{"compound": "SiH₂N(CH₃)₂–H bond-breaking step SiH₃N(CH₃)₂* → SiH₂N(CH₃)₂* + H* on Si-terminated t-WSi₂(112) with 4.0 N(CH₃)₂ nm⁻² preadsorbed", "system": "supercell area of 1.24 nm²", "method": "optB88-vdW//rev-vdW-DF2", "remark": "the same calculation in rev-vdW-DF2 missed its lab check on clean surfaces' barriers", "activation energy (E_a) relative to the adsorbed reactant state [eV]": 1.36, "E_a,app (from the gas-phase reactant) [eV]": 0.83}
{"compound": "CH₃CH₂CH₂(a) → CH₃CHCH₂(a) + H(a) on Ti₅Si₃(0001)-Si/Ti", "method": "optB88-vdW//rev-vdW-DF2", "remark": "the same calculation in rev-vdW-DF2 missed its lab check; the program warned about an electronic state", "activation energy (E_a) relative to the adsorbed reactant state [eV]": 0.90}
{"compound": "dissociation of adsorbed HCl into adsorbed Cl and H on Si-terminated TaSi₂(10-12) precovered with 5.2 Cl per nm²", "system": "supercell area of 1.53 nm²", "method": "r2SCAN+rVV10//rev-vdW-DF2", "remark": "the same calculation in rev-vdW-DF2 missed its lab check on clean surfaces' barriers", "activation energy (E_a) relative to the adsorbed reactant state [eV]": 0.33, "reverse activation barrier from the separately adsorbed products [eV]": 1.59, "ΔE_a,app (covered − clean), with gas-phase reference states [eV]": 0.15}
{"compound": "bond-breaking step CH₃CH₂OH* → CH₂CH₂OH* + hydrogen adatom on ruthenium (0001) with a preadsorbed CO density of 9.8 nm⁻²", "system": "supercell area of 1.02 nm²", "method": "RPBE//rev-vdW-DF2", "remark": "the reactant is unbound in this method, so this means little", "activation energy (E_a) relative to the adsorbed reactant state [eV]": 1.69}
{"compound": "Mo(CH₂CHCHCH₂)₂* → Mo(CH₂CHCHCH₂)(CH₂CHCCH₂)* + H* on Mo(110)", "method": "r2SCAN+rVV10//rev-vdW-DF2", "remark": "the same calculation in rev-vdW-DF2 missed its lab check", "activation energy (E_a) relative to the adsorbed reactant state [eV]": 0.62}
{"compound": "dissociation of adsorbed AlH(CH₃)₂ into adsorbed AlH(CH₃) and CH₃ on Al-terminated Al₃Ta(110) with 17.9 preadsorbed Ta atoms per nm²", "system": "supercell area of 1.4 nm²", "method": "RPBE//rev-vdW-DF2", "remark": "it may split as it lands; the barrier may be too high, as the path starts above the reactants' lowest state; further bonds break past the saddle", "activation energy (E_a) relative to the adsorbed reactant state [eV]": 0.22}
{"compound": "reaction Mo((CH3)3CN)2(N(CH3)2)2* → Mo(CH3C(CH2)(CH3)N)((CH3)3CN)(N(CH3)2)2* + H* on Mo/Si-terminated tetragonal MoSi2(110)", "method": "rev-vdW-DF2", "remark": "this method missed its lab check", "activation energy (E_a) relative to the adsorbed reactant state [eV]": 0.84, "E_a,app (from the gas-phase reactant) [eV]": -2.34}
{"compound": "reaction SiHCl₃* → SiHCl₂* + Cl* on Ni-terminated δ-Ni₂Si(100) (axes b < a < c) precovered with 5.7 CO per nm²", "system": "supercell area of 1.05 nm²", "method": "RPBE//rev-vdW-DF2", "remark": "the layer rearranges into a higher form than its reference, and a lower one may exist; it may split as it lands; the saddle has no imaginary mode on a rigid slab; the barrier may be too low, as DFT didn't follow the whole path; the reactant is unbound in this method, so this means little", "activation energy (E_a) relative to the adsorbed reactant state [eV]": 0.67}
{"compound": "the reaction Ir(EtCp)(cod)* → Ir(EtCp)* + cod* on Ir(111) precovered with 1.2 (EtCp) per nm²", "system": "1.61 nm² cell, cod: 1,5-cyclooctadiene", "method": "optB88-vdW//rev-vdW-DF2", "remark": "the same calculation in rev-vdW-DF2 missed its lab check on clean surfaces' barriers; a lower path, on which other bonds change too, may exist; DFT didn't follow the whole path", "activation energy (E_a) relative to the adsorbed reactant state [eV]": 2.18, "E_a,app (from the gas-phase reactant) [eV]": 0.54}
{"compound": "the reaction SiH2Cl2* → SiH2Cl* + Cl* on Si-terminated NbSi2(10-12) precovered with 9.1 Cl per nm²", "system": "1.53 nm² cell", "method": "r2SCAN+rVV10//rev-vdW-DF2", "remark": "the same calculation in rev-vdW-DF2 missed its lab check on clean surfaces' barriers; the surface itself rearranges; the layer rearranges into a lower form than its reference; an adsorbed state may be short-lived; it may split as it lands; the layer has a lower arrangement that the search missed; counts from the reactant's rearranged layer; the top may be too high, as its layer is in a higher form than the reactant's; the search may have missed a lower arrangement of the layer; may include a further rebuilding of the surface; only an estimate, as no saddle converged", "activation energy (E_a) relative to the adsorbed reactant state [eV]": 1.97}
{"compound": "Si₂Cl₆* → 2 SiCl₃* over Co-covered, Si-terminated CoSi₂(111) at an Co density of 5.4 nm⁻²", "system": "supercell area of 1.12 nm²", "method": "RPBE//rev-vdW-DF2", "remark": "the path may rise further; only an estimate, as no saddle converged; the reactant is unbound in this method, so this means little", "activation energy (E_a) relative to the adsorbed reactant state [eV]": 0.11}
{"compound": "surface reaction AlHBr₂* → AlBr₂* + H* on aluminum-terminated D023-ZrAl₃(110)", "method": "optB88-vdW//rev-vdW-DF2", "remark": "the same calculation in rev-vdW-DF2 missed its lab check", "activation energy (E_a) relative to the adsorbed reactant state [eV]": 0.32, "E_a,app (from the gas-phase reactant) [eV]": -1.96}